Simulation summary

formation of Mo(NH2)(CO)3* and CO* from Mo(NH2)(CO)4* on the Mo/N-terminated (001) facet of β-phase Mo2N by harmonic transition-state theory on optB88-vdW//rev-vdW-DF2 (remark: the same calculation in rev-vdW-DF2 missed its lab check on barriers) → 200 °C forward rate constant, log10(k/s⁻¹) 12.3, 300 °C forward rate constant, log10(k/s⁻¹) 12.5, 400 °C forward rate constant, log10(k/s⁻¹) 12.7, log10 of the backward rate constant in site⁻¹ s⁻¹ at 300 °C and unit coverages 9.7
bare W(110), reaction Mo(CO)6 → Mo(CO)6* (between the inhibitors) at a full inhibitor layer of isopropanol (bound by iPrOH → C3H7O* + ½ H2; 4.0 per nm²), less one molecule per cell,, 1.48 nm² cell by optB88-vdW//r2SCAN+rVV10 (remark: not checked against measurements; the inhibitors move aside, over an unknown barrier) → E(adsorbed products) − E(separated reactants) -3.61 eV
near-interface oxygen vacancy in a-Al2O3/a-InGaZn4O7, a-Al2O3 side of interface 1, d = 0.7 Å by HISS (remark: one site in one model; shallow levels aren't counted; includes a wider rearrangement of the stack; a lower structure may be missing) → stable charge state q for any E_F in the a-InGaZn4O7 gap 2 e
Cu interstitial in a-SiBCN with 8% H, -1 charge state, Fermi level at the middle of the gap, averaged over supercells using the most stable site in each by PBEsol on r2SCAN geometries (remark: not checked against measurements; the glass is a bond-switching model; the guest binds to a flaw of the glass in some cells; the glass settled further in some cells) → E_sol (ref. bulk Cu) 0.31 eV, E_sol (ref. free Cu atom) -3.77 eV
low-density amorphous InGaZnO4 (4.75 g/cm³), O atom (bonded to 2 Ga and 1 Zn; 1.61 Å from the defect) at an O vacancy holding two H (charge +2; as one H on metal and a hydroxyl; the missing O was bonded to 1 Ga and 2 Zn; nearest metals Ga at 1.8 Å, Zn at 2.5 Å, Zn at 2.8 Å, In at 3.1 Å and Ga at 3.7 Å) by LAK on r2SCAN geometries (remark: such values missed their lab check; a learned potential made the glass) → ¹⁷O C_Q 3.63 MHz
reaction Ir(EtCp)(CO)2* → Ir(cyclo[C(CHCH3)CHCHCHCH])(CO)2* + H* on Ir(111) by optB88-vdW//rev-vdW-DF2 (remark: the same calculation in rev-vdW-DF2 missed its lab check) → forward activation barrier from the adsorbed reactant 0.59 eV, E_TS relative to the gas-phase reactant -2.99 eV
pair of neutral V and Co atoms in vacuum, lowest-lying state found, central collision (b = 0), energy in the centre-of-mass frame by scalar-relativistic LDA (remark: not checked against measurements) → closest-approach distance at 1 eV 1.344 Å, closest-approach distance at 3 eV 1.305 Å, closest-approach distance at 10 eV 1.214 Å, closest-approach distance at 30 eV 1.079 Å, closest-approach distance at 100 eV 0.883 Å, closest-approach distance at 300 eV 0.691 Å
wurtzite AlN co-doped with Mg (33.3% of cation sites) and V (16.7% of cation sites), zero stress, single Al24Mg16V8N48 SQS, monodomain state by PBEsol (remark: the same calculation in r2SCAN+rVV10 missed its lab check; the gap is narrow, which makes responses unsure; functionals disagree widely) → piezoelectric coefficient d33 26.8 pm/V, effective d33,f of a film clamped by its substrate, along c 15.23 pm/V
In-Ga-Zn oxide (amorphous, 1:3:2 metal atomic ratio), Ga atom (bonded to 4 O; 2.84 Å from the defect) at interstitial H (charge -1; as H on metal; nearest metals Zn at 1.7 Å, Zn at 1.7 Å, Ga at 2.8 Å, Ga at 3.0 Å and Ga at 3.4 Å) by r2SCAN (remark: such values missed their lab check; a learned potential made the glass; usually not the lowest form at this charge) → ⁷¹Ga C_Q -17.0 MHz, asymmetry η_Q of the quadrupole coupling tensor 0.18
cubic dysprosium(III) oxide, zirconium on the dysprosium site (Zr(Dy)), site 8a, first coordination shell 6 × O, average site–O distance 2.28 Å by HSE06 → shortest Zr–O bond length, q = +1 2.12 Å, Δr(Zr) from the lattice site, q = +1 0.00 Å, shortest Zr–O bond length, q = 0 2.15 Å, Δr(Zr) from the lattice site, q = 0 0.17 Å, shortest Zr–O bond length, q = -1 2.12 Å, Δr(Zr) from the lattice site, q = -1 0.31 Å
gas-phase dissociation FeCp2⁺ → FeCp + Cp⁺ by ωB97M-V//ωB97X-D3(BJ) (remark: not checked against measurements; a ground state's spin is unsure) → dissociation energy at 0 K 6.13 eV
elementary step SiH3SiH2* + * → SiH3* + SiH2* on Si-terminated CoSi2(111) by harmonic transition-state theory on r2SCAN+rVV10//rev-vdW-DF2 (remark: the same calculation in rev-vdW-DF2 missed its lab check on barriers; no saddle was found on the path) → log10 of the backward rate constant in site⁻¹ s⁻¹ at 300 °C and unit coverages 10.2